Simulation summary

Formula & Space group & Case & Functional & Remark & Distance between Si and its closest neighboring atom at the core, charge 0 [Å] & Löwdin charge on Si at the dislocation core in charge state 0 [e] & Separation between the most favourable binding site and the centre of the dislocation core in charge state 0 [Å] & Percentage excess in Voronoi volume, in the pristine core, at its preferred site in charge state 0 [%] \\
\hline
germanium & Fd-3m & Si substituting for Ge at the Lomer dislocation, Burgers vector 1/2⟨110⟩, line along ⟨110⟩, glide plane (001), core structure: 5/7 ring, one defect per 16.1 Å of line & r²SCAN & the crystal between the cell's cores is strongly sheared & 2.33 & 0.14 & 4.5 & -10.7 \\